According to r2SCAN+rVV10, a single iridium adatom on iridium (111) with lead on a quarter of the top-layer lattice sites (remark: not checked against measurements; a lower site may have been missed; the adatom is metastable, as it's lower once it enters or rearranges the surface; it may sink or react before it hops; the program warned about an electronic state; the added element's arrangement is assumed) has an energy barrier for the exchange mechanism with a surface atom of 0.559 eV.
According to r2SCAN+rVV10, a single molybdenum adatom on Ru(0001) whose surface layer is a quarter Ag (remark: not checked against measurements; the slab's magnetism may be an artefact; the added element's arrangement is assumed) has an energy barrier for the exchange mechanism with a surface atom of 2.113 eV.
According to r2SCAN+rVV10, a single rhodium adatom on rhodium (111) with silicon on a quarter of the top-layer lattice sites (remark: not checked against measurements; the program warned about an electronic state; the slab's magnetism may be an artefact; the added element's arrangement is assumed) has an energy barrier for the exchange mechanism with a surface atom of 0.900 eV.
According to GGA-PBEsol, a single Cu adatom on two layers of pseudomorphic Ag on Mo(110) (remark: not checked against measurements; the added element's arrangement is assumed) has an energy barrier for the exchange mechanism with a surface atom of 0.811 eV.